First-principles data

Hf3SnO8 [P-4m2] | DFT (LDA) (remark: doubtful) | hole mass (harmonic mean over directions): 1.527 m_e
WMo3Te8 [Imm2], -3.6% biaxial strain in the (001) plane | rev-vdW-DF2 (remark: doubtful) | hole mass (harmonic mean over directions): 0.601 m_e | energy relative to the unstrained cell: 23.00 meV/atom
PtBrCl [Cc], +1.5% biaxial strain in the (010) plane | rev-vdW-DF2 (remark: doubtful) | hole mass (harmonic mean over directions): 1.708 m_e
Cd2SiGeO6 [R-3] | PBE+rVV10L | hole mass (harmonic mean over directions): 1.878 m_e
BiOCl [P4/nmm], on the lattice of YOCl | vdW-DF-cx | hole mass (harmonic mean over directions): 0.840 m_e
OsPAs [Pmn2_1] | DFT-PBEsol | hole mass (harmonic mean over directions): 1.150 m_e
triclinic CaGe2O5, +3% uniaxial strain along [010] | DFT-r2SCAN (remark: doubtful) | hole mass (harmonic mean over directions): 2.933 m_e
KScHf2O6 [Amm2], at 5 GPa | DFT-r2SCAN | hole mass (harmonic mean over directions): 1.726 m_e
GaAl2N3 [P3m1], +1.5% biaxial strain in the (10-10) plane, other dimensions held | GLLB-SC (remark: doubtful) | hole mass (harmonic mean over directions): 0.628 m_e
wurtzite CdS [P63mc], +4.5% shear strain between [11-20] and [0001] | DFT-r2SCAN | hole mass (harmonic mean over directions): 0.416 m_e | energy relative to the unstrained cell: 2.367 meV/atom | shear stress: 0.664 GPa [experiment: unstrained CdS (P63mc): hole mass 0.8 m_e (300 K)]
Zn4Te2SSe [Amm2] | PBE+D3 | hole mass (harmonic mean over directions): 0.209 m_e
Al4Te2SeS [P3m1] | r²SCAN+D3(BJ) | hole mass (harmonic mean over directions): 0.414 m_e
tripotassium phosphide (K3P) [P6_3/mmc] | DFT (LDA) | hole mass (harmonic mean over directions): 1.509 m_e
Mg5ZnO6 [C2/m], +4.5% shear strain between [001] and [010] | DFT-PBEsol (remark: doubtful) | hole mass (harmonic mean over directions): 1.731 m_e
lanthanum aluminium oxide (LaAlO3) [Imma] | DFT-PBE | hole mass (harmonic mean over directions): 1.536 m_e
scandium orthoniobate (ScNbO4) [Cmmm], +1.2% shear strain between [100] and [001] | AM05 | hole mass (harmonic mean over directions): 2.178 m_e | energy relative to the unstrained cell: 0.635 meV/atom | shear stress: 1.421 GPa
Mg3HgSTe3 [Pmm2], -1% uniaxial strain along [100] | vdW-DF2 | hole mass (harmonic mean over directions): 0.345 m_e
SnSi7C8 [P3m1] | DFT-PBE | hole mass (harmonic mean over directions): 0.619 m_e
Na2TaNbO6 [R-3] | mBJ (remark: doubtful) | hole mass (harmonic mean over directions): 7.274 m_e
CdGeO2 [P4/nmm] | rev-vdW-DF2 (remark: doubtful) | hole mass (harmonic mean over directions): 1.253 m_e
SnGe7Se8 [Cm], +2.4% biaxial strain in the (001) plane | rVV10 | hole mass (harmonic mean over directions): 0.565 m_e | energy relative to the unstrained cell: 7.013 meV/atom | mean in-plane stress, positive in tension: 1.721 GPa
AlCl3 [C2/m], at 4 GPa | DFT (LDA) | hole mass (harmonic mean over directions): 1.238 m_e
w-aluminium nitride, +1% biaxial strain in the (10-10) plane, other dimensions held | DFT-PBEsol | hole mass (harmonic mean over directions): 0.635 m_e
Sr3Ti2SnO9 [P4/mmm] | DFT-PBE (remark: doubtful) | hole mass (harmonic mean over directions): 1.157 m_e